DFT results

We ran DFT-PBEsol on Hf2ZrTaO8 (Pmm2, no. 25) and found that its average volume per atom is 20 Å3/atom.